Simulation summary

## Ge–Ge bond scission by HF2⁻ in water for the germanium model cluster GeHF2–GeH3, 3 extra explicit H2O, [etchant] = 1 M, associative pathway
ωB97M-V/SMD//B3LYP-D4 results
remark: this method missed its lab check; no saddle was found, so a constrained structure stands in for it
electronic energy of TS1 (Ge–F bond formation and H transfer) relative to the separated reactants: -25.9 kJ/mol

## the aqueous cleavage of the Si-Si bond of SiHF2-SiH3 (a cluster model of silicon) by OH⁻, 3 further explicit waters, etchant at 1 mol/L, associative path
ωB97M-V/SMD//B3LYP-D4 results
remark: this method missed its lab check; no saddle was found, so a constrained structure stands in for it
electronic energy of TS1 (Si–O bond formation and H transfer) relative to the separated reactants: -22.4 kJ/mol

## aqueous cleavage of the Sn-O bond of Sn(CH3)(OH)2-OSn(OH)2CH3 (a cluster model of a tin-oxo resist) by H2PO4⁻, explicit solvation by 3 further H2O, 1 mol dm⁻³ etchant, mechanism in which the metal first coordinates the new ligand
ωB97M-V/SMD//B3LYP-D4 results
remark: this method missed its lab check; the vibrations don't confirm a saddle; includes the metal's uptake of water; the metal may hold too few waters; forms with a further bridge, which can be much lower, were left out
relative electronic energy of TS1 (Sn–O bond forming, separated reactants = 0): -76.0 kJ/mol

## F⁻ attack on a Si(GeH3)2F-GeH3 cluster representing SiGe with Si–Ge bond rupture in aqueous medium, 3 extra explicit H2O, [etchant] = 1 M, associative pathway
ωB97M-V/SMD//B3LYP-D4 results
remark: this method missed its lab check; no saddle was found, so a constrained structure stands in for it
relative electronic energy of TS1 (Si–F bond forming, separated reactants = 0): -32.2 kJ/mol
TS3 electronic energy referenced to the free reactants (Si-O bond-forming step): -12.8 kJ/mol

## hydrolysis of the B-O bond in BF2-OSi(OH)3 (a borosilicate glass cluster model) by water in aqueous solution, in neat water with 3 additional explicit waters, associative route
ωB97M-V/SMD//B3LYP-D4 results
remark: this method missed its lab check; no saddle was found, so a constrained structure stands in for it
relative electronic energy of TS1 (B–O bond forming, separated reactants = 0): -45.6 kJ/mol

## the aqueous cleavage of the Si-Si bond of SiH(GeH3)2-SiH3 (a cluster model of SiGe) by F⁻, 3 further explicit waters, etchant at 1 mol/L, associative path
ωB97M-V/SMD//B3LYP-D4 results
remark: this method missed its lab check; the vibrations don't confirm a saddle
relative electronic energy of TS1 (Si–F bond forming, separated reactants = 0): -10.2 kJ/mol

## aqueous SiF3-CH2SiH3 + H3O⁺ acid hydrolysis reaction (Si–C cleavage, cluster model of SiC or SiCO), 3 extra explicit H2O, [etchant] = 1 M, associative pathway
ωB97M-V/SMD//B3LYP-D4 results
remark: this method missed its lab check; the vibrations don't confirm a saddle; probably too high, as the hydronium must stay beside the bond
relative electronic energy of TS1 (Si–O bond forming, separated reactants = 0): -5.7 kJ/mol

## aqueous cleavage of the Ga-O bond of Ga(OH)2(H2O)-OZn(OH)(H2O)2 (a cluster model of an oxide of In, Ga, Zn or Sn, such as IGZO or ITO) by oxalic acid, explicit solvation by 3 further H2O, 1 mol dm⁻³ etchant, mechanism in which the metal first coordinates the new ligand
ωB97M-V/SMD//B3LYP-D4 results
remark: this method missed its lab check; the vibrations don't confirm a saddle; includes the metal's uptake of water; the metal may hold too few waters; forms with a further bridge, which can be much lower, were left out
relative electronic energy of TS1 (Ga–O bond forming, separated reactants = 0): -102.0 kJ/mol